Formula & System & Theory & Remark & Result \\
\hline
splitting of CH2C(O)O* into co-products CH2* and CO2* on the (111) face of molybdenum & - & rev-vdW-DF2 & this method missed its lab check & activation barrier from the adsorbed reactant 1.22 eV \\
splitting of Zn(C2H5)F* into co-products ZnF* and C2H5* on the (0001) face of ruthenium & - & optB88-vdW//rev-vdW-DF2 & the same calculation in rev-vdW-DF2 missed its lab check; the saddle is mainly another motion than the bond's breaking & activation barrier from the adsorbed reactant 0.23 eV; energy of the transition state relative to the gas-phase reactant -1.30 eV \\
reaction Rh(acac)(cod)* → Rh(acac)* + cod* on Rh(111) & acac: acetylacetonate, cod: 1,5-cyclooctadiene & r²SCAN+rVV10//rev-vdW-DF2 & the same calculation in rev-vdW-DF2 missed its lab check; the path may rise further; only an estimate, as no saddle converged; the slab's lower magnetic state isn't used & activation barrier from the adsorbed reactant 1.52 eV; energy of the transition state relative to the gas-phase reactant -1.86 eV \\
dissociation of adsorbed SiClF2 into SiF2* and Cl* on Si-terminated t-MoSi2(112) (tetragonal) & - & optB88-vdW//rev-vdW-DF2 & the same calculation in rev-vdW-DF2 missed its lab check; the saddle has no imaginary mode on a rigid slab & activation barrier from the adsorbed reactant 0.31 eV \\
the reaction PH* → H* + P* on Co/Si-terminated CoSi(100) & - & r²SCAN+rVV10//rev-vdW-DF2 & the same calculation in rev-vdW-DF2 missed its lab check; the slab's lower magnetic state isn't used & activation barrier from the adsorbed reactant 0.03 eV \\
surface reaction Ta(HF)(NH)F3* → Ta(NH)F3* + HF* on the N termination of ε-phase TaN(10-11) & - & r²SCAN+rVV10//rev-vdW-DF2 & the same calculation in rev-vdW-DF2 missed its lab check; a reactant or product has no intact minimum & activation barrier from the adsorbed reactant 0.70 eV \\
reaction Al(C2H5)(hfac)* → Al(hfac)* + C2H5* on Al-terminated θ-CuAl2(001) & hfac: hexafluoroacetylacetonate & optB88-vdW//rev-vdW-DF2 & the same calculation in rev-vdW-DF2 missed its lab check & activation barrier from the adsorbed reactant 1.16 eV \\
the reaction MoO(NH3)* → MoO* + NH3* on Mo/N-terminated β-Mo2N(001) & - & optB88-vdW//rev-vdW-DF2 & the same calculation in rev-vdW-DF2 missed its lab check & activation barrier from the adsorbed reactant 1.12 eV \\